HSE06 on r2SCAN+rVV10 geometries predicts that 5L-WS₂ (AbA BcB CaC AbA BcB) (site order: bottom to top, uppercase = anion) (remark: not checked against measurements) has a mean electrostatic potential at the atomic positions in layer 2 referenced to that in layer 1 (bottom layer counted first) of -41.6 mV, a mean electrostatic potential at the atomic positions in layer 3 referenced to that in layer 2 (bottom layer counted first) of -49.2 mV, a mean electrostatic potential at the atomic positions in layer 4 referenced to that in layer 3 (bottom layer counted first) of -49.6 mV and a mean electrostatic potential at the atomic positions in layer 5 referenced to that in layer 4 (bottom layer counted first) of -54.4 mV. rev-vdW-DF2 predicts that 6-layer WSe₂ with AbA BcB AbA BcB AbA BcB stacking (site order: bottom to top, uppercase = anion) (remark: not checked against measurements) has a mean electrostatic potential at the atomic positions in layer 2 referenced to that in layer 1 (bottom layer counted first) of -40.9 mV, a mean electrostatic potential at the atomic positions in layer 3 referenced to that in layer 2 (bottom layer counted first) of 50.5 mV, a mean electrostatic potential at the atomic positions in layer 4 referenced to that in layer 3 (bottom layer counted first) of -50.3 mV, a mean electrostatic potential at the atomic positions in layer 5 referenced to that in layer 4 (bottom layer counted first) of 50.3 mV and a mean electrostatic potential at the atomic positions in layer 6 referenced to that in layer 5 (bottom layer counted first) of -61.0 mV. HSE06 on r2SCAN+rVV10 geometries predicts that AbA-BcB-AbA-BcB-AbA-stacked 5-layer MoS₂ (site order: bottom to top, uppercase = anion) (remark: not checked against measurements) has a mean electrostatic potential at the atomic positions in layer 2 referenced to that in layer 1 (bottom layer counted first) of -42.0 mV, a mean electrostatic potential at the atomic positions in layer 3 referenced to that in layer 2 (bottom layer counted first) of 49.7 mV, a mean electrostatic potential at the atomic positions in layer 4 referenced to that in layer 3 (bottom layer counted first) of -49.7 mV and a mean electrostatic potential at the atomic positions in layer 5 referenced to that in layer 4 (bottom layer counted first) of 42.0 mV. HSE06 on r2SCAN+rVV10 geometries predicts that a 5-layer stack of BN in Ab Ba Cb Bc Cb stacking (site order: bottom to top, uppercase = anion) (remark: not checked against measurements) has a mean electrostatic potential at the atomic positions in layer 2 referenced to that in layer 1 (bottom layer counted first) of 18.8 mV, a mean electrostatic potential at the atomic positions in layer 3 referenced to that in layer 2 (bottom layer counted first) of -113.3 mV, a mean electrostatic potential at the atomic positions in layer 4 referenced to that in layer 3 (bottom layer counted first) of -2.1 mV and a mean electrostatic potential at the atomic positions in layer 5 referenced to that in layer 4 (bottom layer counted first) of -21.6 mV.